Mg6Pd5Sn in Immm, #71 was studied in r2SCAN, where its incompressibility equals 92 GPa. Within r2SCAN+rVV10, C8H14O6 in P21 is found to have a number of electrons in occupied 2p states per C atom of 2.6, an occupied C 2p band center relative to the valence band maximum of -5.07 eV, a number of electrons in occupied 1s states per H atom of 0.6, an occupied H 1s band center relative to the valence band maximum of -5.13 eV, a number of electrons in occupied 2p states per O atom of 4.7 and an occupied O 2p band center relative to the valence band maximum of -3.86 eV. Within r2SCAN, Ca3Cu2Ga4 in C2/m, #12 is found to have a modulus of rigidity of 34.8 GPa, a modulus of elasticity of 85.5 GPa, a Poisson's ratio (μ) of 0.23, a calculated density of 4.76 g/cm³, a modulus of hydrostatic compression of 46.6 GPa and a universal anisotropy index A^U of 1.2. Within r2SCAN, ZnBeS2 in Pmn2_1, #31 is found to have an electron effective mass along b of 0.26 m_e, an electron mass parallel to the a-axis of 0.41 m_e and an electron effective mass along the c axis of 0.90 m_e. Cs2PtSb2 in Cmcm, #63 was studied in r2SCAN+rVV10, where its electron mass parallel to the a-axis equals 0.35 m_e, its electron effective mass along the c axis equals 0.80 m_e and its electron effective mass along b equals 1.2 m_e. Zr6ZnTe2 in P-62m, #189 was studied in r2SCAN, where its Drude plasma frequency equals 2.04 eV, its rms Fermi velocity ⟨v_F²⟩^(1/2) equals 2.93 ×10⁵ m/s, its resistivity–mean free path product (ρλ) equals 37.1 ×10⁻¹⁶ Ω m², its minimum plasma frequency equals 1.82 eV, its ωp,max equals 2.42 eV and its product of bulk resistivity and mean free path (ρ0λ) along the optimal axis equals 31.9 ×10⁻¹⁶ Ω m². Within r2SCAN+U, spherocobaltite (CoCO3) is found to have a ⟨μ_spin(Co)⟩ including induced moments of 3 μB. Within r2SCAN+U, BaAg2NiF6 in P2_1/c, #14 is found to have a C11 of 81.5 GPa, a C12 of 66.4 GPa, a C13 of 47.4 GPa, a C22 of 103 GPa, a C23 of 57.6 GPa and a C33 of 86.8 GPa. Within r2SCAN, AgTi4Se8 in R-3m, #166 is found to have a Drude plasma frequency of 1.76 eV, an rms Fermi velocity ⟨v_F²⟩^(1/2) of 2.77 ×10⁵ m/s, a resistivity–mean free path product (ρλ) of 47.2 ×10⁻¹⁶ Ω m², a minimum plasma frequency of 0.47 eV, an ωp,max of 2.13 eV and a product of bulk resistivity and mean free path (ρ0λ) along the optimal axis of 32.6 ×10⁻¹⁶ Ω m². Within r2SCAN, Ag6GaSb in P4/mmm, #123 is found to have a Drude plasma frequency of 6.29 eV, an rms Fermi velocity ⟨v_F²⟩^(1/2) of 9.78 ×10⁵ m/s, a resistivity–mean free path product (ρλ) of 12.9 ×10⁻¹⁶ Ω m², a minimum plasma frequency of 5.18 eV, an ωp,max of 6.77 eV and a product of bulk resistivity and mean free path (ρ0λ) along the optimal axis of 11.3 ×10⁻¹⁶ Ω m². Within r2SCAN, Ba3Ga2Ge4 in C2/m, #12 is found to have a formation enthalpy of -0.62 eV per atom. Ce2Ge3O9 in P-1, #2 was studied in r2SCAN+U, where its C44 equals 72.3 GPa, its C55 equals 63.6 GPa, its C66 equals 65.8 GPa, its C14 equals -6.7 GPa, its C15 equals 0.2 GPa and its C16 equals 7.9 GPa. Within r2SCAN+rVV10, NaSc3Cl8 in R-3m, #166 is found to have a Sc NQCC (absolute value) of 2.00 MHz and a max. NQR freq. (Sc) of 0.423 MHz. Re2C in P6_3/mmc, #194 was studied in r2SCAN, where its partial DOS of Re 5d states at EF per eV and Re atom equals 0.31 and its partial DOS of C 2p states at EF per eV and C atom equals 0.081. La2Ni4PdAs3 in P-4m2, #115 was studied in r2SCAN, where its average Bader charge of La equals 1.57 e, its average Bader charge of Ni equals -0.12 e, its average Bader charge of Pd equals -0.52 e and its average Bader charge of As equals -0.71 e. Within r2SCAN+rVV10, BaInAs in Pnma, #62 is found to have a reflectivity at 450 nm of 43 %, a reflectivity at 550 nm of 43 %, a reflectivity at 633 nm of 42 % and a reflectivity at 650 nm of 41 %. La2NiRhSi4 in Amm2, #38 was studied in r2SCAN, where its incompressibility equals 111 GPa. YTa3O9 in Pnma, #62 was studied in r2SCAN, where its DOS effective mass md* of the conduction band equals 2.6 m_e, its conduction band effective density of states Nc at 300 K equals 1.1e+20 cm^-3, its energy difference between the first and second conduction bands equals 0.00 eV, its valence-band hole effective mass equals 2.3 m_e, its hole DOS effective mass equals 2.1 m_e and its valence-band effective DOS at 300 K equals 7.5e+19 cm^-3. Li4NiPtO6 in C2, #5 was studied in r2SCAN+U, where its electron band mass equals 1.80 m_e. Within r2SCAN, ZrPdGe in Pnma, #62 is found to have an imaginary part of the interband dielectric function at 0.5 eV of 28, an imaginary part of the interband dielectric function at 0.75 eV of 26, an imaginary part of the interband dielectric function at 1 eV of 35, an imaginary part of the interband dielectric function at 1.25 eV of 35, an imaginary part of the interband dielectric function at 1.5 eV of 30 and an imaginary part of the interband dielectric function at 2 eV of 22. Within r2SCAN with spin–orbit coupling, KAsP2S6 in P21 is found to have a spin splitting ΔEVB of 4 meV, a spin-splitting parameter α of the valence band of 0.08 eV Å, a spin splitting ΔCB of 3 meV and a k-linear conduction-band spin-splitting coefficient of 0.08 eV Å. Ca2MgPt2Ga3 in Cm, #8 was studied in r2SCAN, where its atomic volume equals 19.9 A^3/atom. Cu3AsSe2S2 in C2, #5 was studied in r2SCAN, where its average volume of copper atoms by Bader partitioning equals 14.1 Å3, its average volume of arsenic atoms by Bader partitioning equals 17.8 Å3, its average volume of selenium atoms by Bader partitioning equals 26.1 Å3 and its average volume of sulfur atoms by Bader partitioning equals 22.6 Å3. YHBr3 in P2/c, #13 was studied in r2SCAN+rVV10, where its hole DOS effective mass equals 3.2 m_e, its valence-band effective DOS at 300 K equals 1.4e+20 cm^-3 and its energy offset between the first and second valence bands equals 0.00 eV.